Simulation summary

[HSE] tetragonal InAlSe₂ (I4/mcm), (100) surface, 4.1 Å slab (remark: doubtful): electron affinity = 5.37 eV
[LDA] monoclinic Sb₄SeTe₅ (P2/m), atomically thin sheet, layer count 2: electron affinity = 4.47 eV
[r²SCAN] tetragonal NiAlNO (P4/nmm), (100) surface, 3.5 Å slab: electron affinity = 4.35 eV
[HSE] tetragonal Sr₂IrNiO₆ (I4/m), (100) surface, 8.2 Å slab (remark: doubtful): electron affinity = 4.49 eV
[GGA-PBEsol] tetragonal CaAl₂Te₄ (I422), (100) surface, 8.0 Å slab: electron affinity = 3.74 eV
[TM] NaAlSe2 (C2/m), (001) surface, 16.9 Å film: electron affinity = 3.40 eV
[GGA-PBEsol] orthorhombic Tl₂Cu₂GeTe₄ (Fmm2), (110) surface, 12.4 Å slab: electron affinity = 4.37 eV
[r2SCAN+SOC] W2TiSiC4 (P3m1), (11-20) surface, 8.0 Å film: electron affinity = 4.39 eV
[HSE] TaWN2 (P3m1), (11-20) surface, 7.5 Å film: electron affinity = 3.63 eV
[r2SCAN+D3(BJ)-ATM] PtOF2, Cl substituting for F (2-fold site) in a sheet, 1 in 16 (remark: doubtful: the cell isn't fully relaxed): electron affinity = 7.77 eV
[HSE] orthorhombic Al₂PSb (Pmc2₁), (010) surface, 14.2 Å slab: electron affinity = 3.92 eV
[LDA] SrSeO4 (I41/a), (001) surface, 12.1 Å film: electron affinity = 3.75 eV